Compound  Symmetry  System  Theory  Remark  Specific surface energy [J/m²]
MoCr3Rh4  No. 139  (100)-oriented surface, 9.3 Å slab  SevenNet-l3i5 (machine-learned potential)  not the ground state  2.01
In4SbTe3  I4/mmm  (100) surface, 12.3 Å film  r2SCAN+SOC  doubtful: it includes the strain energy of another functional's geometry  0.24
ZrNi2Si  No. 194  (10-10)-oriented surface, 6.8 Å slab  BEEF-vdW  doubtful: it includes the strain energy of another functional's geometry  2.48
NbWPd2Si2  No. 11  (010)-oriented surface, 5.5 Å slab  r2SCAN+SOC  doubtful: it includes the strain energy of another functional's geometry  2.32
ScAgZnAl  No. 216  (110)-oriented surface, 6.8 Å slab  SevenNet-0 (machine-learned potential)  -  1.01
Mg3PtPd  Cmcm  (001) surface, 9.1 Å film  optPBE-vdW  doubtful: it includes the strain energy of another functional's geometry  1.09
Co5Ge3  No. 193  (10-11)-oriented surface, 9.3 Å slab  r²SCAN  -  1.46
AuAl8  No. 139  (100)-oriented surface, 8.5 Å slab  EAM (force field)  -  0.99
Mg2GeSi2O8  C2/m  (001) surface, 22.9 Å film  MACE-MPA-0 (machine-learned potential)  -  1.31
Ag2AsS3  No. 44  (010)-oriented surface, 22.8 Å slab  HSE06  doubtful: it includes the strain energy of another functional's geometry  0.21
Na2Li2IrO4  C2/m  (001) surface, 18.0 Å film  PBEsol  -  0.41
Ni3Cu5In4  P-3m1  (10-10) surface, 3.7 Å film  HSE06  doubtful: it includes the strain energy of another functional's geometry  1.23
Ta2Ru  No. 139  (001)-oriented surface, 4.8 Å slab  PBEsol  -  3.62
zeta′-Au5Sn  -  (10-10)-oriented surface, 8.8 Å slab  r²SCAN  doubtful: it includes the strain energy of another functional's geometry  0.72
D1a WNi4  -  (101)-oriented surface, 9.0 Å slab  r²SCAN  -  3.12
L12 TiRh3  -  (111)-oriented surface, 13.2 Å slab  PBEsol  -  2.48
MgRhSi2  No. 63  (010)-oriented surface, 4.5 Å slab  r2SCAN+D3(BJ)-ATM  -  1.52
CoNi2Al4  R-3m  (0001) surface, 6.5 Å film  PBEsol  -  1.82
Ga3NP2  No. 119  (100)-oriented surface, 3.6 Å slab  PBEsol  -  0.64
Ag4Al3  Immm  (100) surface, 4.6 Å film  HSE06  doubtful: it includes the strain energy of another functional's geometry  1.04
Ni2PtF8  No. 12  (001)-oriented surface, 8.3 Å slab  r2SCAN+rVV10  not the ground state; doubtful: it includes the strain energy of another functional's geometry  0.37
BaCaSb  No. 129  (100)-oriented surface, 4.9 Å slab  LDA  doubtful: it includes the strain energy of another functional's geometry  0.49
Ca3Zn2Ge4  No. 12  (010)-oriented surface, 4.2 Å slab  PET-OMAD-S (machine-learned potential)  -  0.88
Hf6CN2  No. 162  (11-20)-oriented surface, 11.1 Å slab  PET-OMAD-S (machine-learned potential)  -  2.28
Au8Ag3Al2  No. 65  (010)-oriented surface, 7.5 Å slab  r2SCAN+SOC  doubtful: it includes the strain energy of another functional's geometry  1.14
MnP-type RhSb  -  (001)-oriented surface, 15.8 Å slab  HSE06  doubtful: it includes the strain energy of another functional's geometry  1.07
VPd2Au2  No. 139  (110)-oriented surface, 3.9 Å slab  MS-B86bl  doubtful: it includes the strain energy of another functional's geometry  1.58
LaBS3  No. 11  (100)-oriented surface, 20.1 Å slab  PBEsol  -  0.26
Fe2Ge  I4/mmm  (101) surface, 11.3 Å film  PBEsol  -  1.81
AgAl4  No. 139  (101)-oriented surface, 5.7 Å slab  EAM (force field)  -  1.07
MgAuIn  No. 216  (110)-oriented surface, 4.5 Å slab  LDA  doubtful: it includes the strain energy of another functional's geometry  1.05
Sc3Pt2  No. 164  (10-10)-oriented surface, 11.8 Å slab  PBEsol  -  1.83